Calculated properties

According to MACE-MPA-0+D3(BJ) (machine-learned potential), CdHgMg₄Se₆ in P1, No. 1 has a shear sound speed (polycrystalline) of 1.843 km/s and a θD from the mean sound velocity of 205.6 K.
According to LDA, a (100) slab of As₃Ga₃In₂Sb₂ in Imm2, No. 44 (8.5 Å film) (remark: doubtful: it includes the strain energy of another functional's geometry) has a surface energy σ of 0.6 J m-2.
At the r²SCAN level, a substitutional potassium impurity at the strontium site (4-fold site) in CuInO₃SSr₂ in P4/nmm, No. 129 (1 in 8) (remark: doubtful) shows a total spin moment per cell of 0.235 μ_B and a maximum spin magnetic moment on a single atom of 0.033 μ_B.
According to MS-B86bl, BaGaInO₄ in Imma, No. 74 has a formation energy per atom of -1.8 eV atom⁻¹.
According to r2SCAN+D3(BJ), a two-dimensional structure of AlGaS₃ in Cmc2₁, No. 36 (1 layer) has an energy of cleavage of 0.3 J m-2.
At the PBEsol level, CuGaLa in P6̄2m, No. 189 shows an incompressibility of 76 GPa.
At the PBEsol level, Ge₄HfSb₄Sc₃ in I4mm, No. 107 shows a cell volume per atom of 21 Å³ per atom.
At the LDA level, a substitutional cobalt impurity at the indium site (site 1 of 2) in In₃Te₄ in R3̄m, No. 166 (1 in 12) shows a D(E) averaged from about 0.4 eV below to about 0.4 eV above EF of 0.375 states/eV per atom.
According to optB88-vdW, neutral interstitial gold in Au₇Ca in Fm3̄m, No. 225 (32-atom cell) has a D(E) averaged from about 0.4 eV below to about 0.4 eV above EF of 0.284 states/eV per atom.
According to r²SCAN, Ag₂Pt₇ in P3̄1m, No. 162 has a D(E) averaged from about 0.4 eV below to about 0.4 eV above EF of 1.020 states/eV per atom.
According to r²SCAN, In6Ga2Te6SeS in P1 (remark: doubtful: it includes the strain energy of another functional's geometry) has a formation energy per atom of -0.4 eV atom⁻¹.
At the HSE06 level, Be₆Mn₈O₂₄SSeSi₆ in P23, No. 195 (remark: not the ground state) shows a total magnetic moment per atom of 0.9 μB per atom.